At the LC-ωPBE-D3(BJ)/SMD//B3LYP-D4 level, Si-H bond cleavage in SiH(SiH3)2-H (Si cluster model) by aqueous HF (microsolvated by 2 extra waters, 1 mol/L etchant, associative route) (remark: this method missed its lab check) shows a Gibbs energy of the reactant complex relative to the separated reactants (25 °C) of 27.5 kJ/mol, a Gibbs energy of the first transition state relative to the separated reactants (Si-F forms and 2 H transfers, 25 °C) of 123.2 kJ/mol, a Gibbs energy of the intermediate relative to the separated reactants (adduct, 25 °C) of 119.1 kJ/mol and a Gibbs energy of the product complex relative to the separated reactants (25 °C) of -25.3 kJ/mol.

According to transition-state theory on r2SCAN+rVV10, the reaction Si-C + CH3OH → Si-OCH3 + H-C of one molecule with one Si-C bond in amorphous SiBCN containing 8 atomic percent hydrogen (modeled as Si28B24N54C8H10) (single site selected for low E_TS, d(Si–C) = 1.82 Å, attacked Si bonded to 3 N + 1 C, leaving C to 1 B + 2 Si at θ = 106°, 133° from this bond) (remark: not checked against measurements; the glass is a bond-switching model; other bonds change too; this glass's gap and easiest reactions may be those of defects; may be several orders of magnitude too high; the attacked bond doesn't fully break; counted from a lower form of the glass; no tunnelling or back reaction) has a log10 of the rate per bond in s⁻¹ (in equilibrium with the gas at 1 bar, 25 °C) of 2.1.

At the HSE06 on r2SCAN geometries level, a Zn atom (bonded to 4 O; 3.75 Å from the defect) at interstitial H (charge -1; as a hydroxyl; nearest metals Zn at 2.3 Å, Zn at 2.3 Å, Zn at 2.4 Å, Zn at 2.4 Å and Zn at 2.5 Å) in amorphous gallium-zinc oxide (1:5 Ga:Zn) (remark: such values missed their lab check; a learned potential made the glass; it may ionize in a larger cell; metals trap two of the electrons, and in HSE06 such forms are almost never as stable as charge +1; includes a lasting rearrangement of the glass; the sign means little, as η is near 1) shows a quadrupole coupling C_Q of ⁶⁷Zn of 9.0 MHz.

According to RPBE//r2SCAN+rVV10, the reaction AsH3(g) + Cl* → AsH2* + HCl(g) (exchange with a surface group; the molecule's H atom bonds to the surface group's Cl atom, and the rest of the molecule stays on the surface) at a surface In atom on otherwise clean InP(110) surface (P-H at a neighbouring site, 1.47 nm² periodic surface cell) (remark: not checked against measurements) has an adsorption energy before reaction (negative if bound) of -0.23 eV, a reaction energy (from the separated reactants to the separated products) of 0.78 eV, a reaction energy (from the separated reactants to the adsorbed products, before desorption) of 0.76 eV and a desorption energy of the gaseous product of 0.02 eV.

According to HSE06, Fe_Ga-As_N in gallium nitride (GaN) (charge +1, spin 2, about C3v symmetry, nucleus: Ga with 4 N at 1.94 to 2.00 Å, 4.66 Å from the atom with the most spin) (remark: may be spin-contaminated) has a quadrupole coupling eQVzz/h of ⁶⁹Ga of 13.0 MHz, a field-gradient asymmetry η of 0.00, a net spin on the atom (in its Voronoi cell) of 0.003 electrons and a net p spin on the atom (in its PAW sphere) of 0.002 electrons.

According to r2SCAN on HSE06 geometries, vanadium (V, which isn't a vacancy) on Si's site next to interstitial C in 4H-SiC in P63mc (4H polytype, charge +2, spin 1/2, on the quasi-cubic site of Si, about Cs symmetry, nucleus: V with 5 C at 1.78 to 2.13 Å and 3 Si at 2.47 to 2.56 Å, part of the defect and with the most spin) has a net spin on the atom (in its Voronoi cell) of 0.330 electrons.

At the r2SCAN on HSE06 geometries level, C on O's site next to Si on Al's site in alpha-Al2O3 in R-3c (charge +2, spin 1/2, about C1 symmetry, nucleus: Si with 5 O at 1.78 to 1.92 Å and 1 C at 1.87 Å, part of the defect, 1.87 Å from the atom with the most spin) shows a net spin on the atom (in its Voronoi cell) of -0.004 electrons.

According to B3LYP-D4/C-PCM, the transition state for hydrolysis of the In-O bond of the In(OH)F(H2O)-OIn(OH)2(H2O) cluster model of In2O3 in water (3 further explicit waters, in pure water, hydrolysis; at this point: In-O breaks) has a magnitude of the imaginary frequency of 85 cm-1.

According to LAK on r2SCAN geometries, a Zn atom (bonded to 3 O and 2 H; to 4 O without the defect; 1.66 Å from the defect) at an O vacancy holding two H (charge 0; as two H on metals; the missing O was bonded to 2 Ga and 1 Zn; nearest metals Zn at 1.7 Å, Ga at 1.9 Å, Ga at 2.1 Å, Ga at 3.1 Å and Zn at 3.3 Å) in In-Ga-Zn oxide (amorphous, 1:2:1 metal atomic ratio) (remark: such values missed their lab check; a learned potential made the glass) has a quadrupole coupling C_Q of ⁶⁷Zn of 14.2 MHz.

At the PBEsol on r2SCAN geometries level, Ge migration by the vacancy mechanism in HfN in Fm-3m (on N's site, paired with a vacancy of N) (remark: the same calculation in r2SCAN missed its lab check) shows an activation energy of diffusion at a fixed vacancy concentration of 3.49 eV.

At the r²SCAN level, an In atom (neighbours O at 2.01, 2.05, 2.25 and 2.54 Å; nearest metal In at 3.24 Å; 2.13 Å from the defect) with the most spin in its sphere at an O vacancy (charge +1; the missing O was bonded to 2 In and 2 Zn; nearest metals Zn at 2.1 Å, In at 2.1 Å, Zn at 2.2 Å, In at 2.3 Å and Ga at 3.7 Å) in In-Ga-Zn oxide (amorphous, 5:1:6 metal atomic ratio) (remark: a learned potential made the glass; the structure isn't a minimum in HSE06; it may ionize in a larger cell; this form is never the stable one in HSE06) shows a net s spin on the atom (in its PAW sphere) of 0.077 electrons, a net p spin on the atom (in its PAW sphere) of 0.052 electrons and a net d spin on the atom (in its PAW sphere) of 0.009 electrons.

At the r²SCAN level, diffusion of the Si self-interstitial along the coincidence interface of C54 TiSi2(001) with Ti-terminated TiN(111) (matched at 7:19 surface cells, rotated by 4.2°, TiN strained by -3.1% and -3.6%, with a the shortest axis and c the longest) (remark: this method missed its lab check; an idealized interface; the host has moments that may be an artifact; not relaxed in its magnetic state; the interface was relaxed in a higher electronic state) shows a segregation energy from the same defect in bulk TiSi2 (negative if bound) of -2.37 eV.

At the rev-vdW-DF2 level, an ordered monolayer of the thiol C11H25NS (R-SH → RS* + ½ H2, R = 11-aminoundecyl) on pristine Cu(100) (surface density 4.51 molecules per nm², 2 in each cell) (remark: not checked against measurements) shows a work function of the uncoated surface of 4.81 eV.

At the HSE06 on r2SCAN geometries level, SiGe (F-43m) with Cd replacing 3.12% of the Ge atoms (7.3×10²⁰ cm⁻³) (atomically ordered alloy, neutral dopants on a regular lattice, r2SCAN cell of the dopant-free crystal, SOC off) (remark: not checked against measurements; a negative gap means that bands overlap; its carriers are neither clearly free nor bound) shows a computed gap between the doped cell's filled and empty bands (at the sampled k-points) of -0.396 eV.

According to PBEsol, Cl_i in zinc-blende boron phosphide (q = +1) (remark: from a small supercell, whose images affect the defect strongly) has an on-site force constant of Cl (softest direction) of 3.2 eV/Å², an on-site force constant of Cl (intermediate direction) of 16.3 eV/Å² and an on-site force constant of Cl (stiffest direction) of 42.9 eV/Å².

At the rev-vdW-DF2 on r2SCAN+rVV10 geometries level, the reaction Si-CH3 + CH3OH → Si-OCH3 + CH4 of one molecule with one Si-CH3 bond in hydrogenated amorphous silicon carbide (SiC:H) with 42% H (modelled as Si40C44H60) (at one 1.89 Å bond picked as typical, with the attacked Si bonded to 4 C, and the leaving C to 3 H and 1 Si at angles of 111°, 111° and 112° to the bond) (remark: not checked against measurements; the glass is a bond-switching model) shows an energy of the molecule beside the bond before it reacts (relative to the free gas and the empty glass) of 0.62 eV.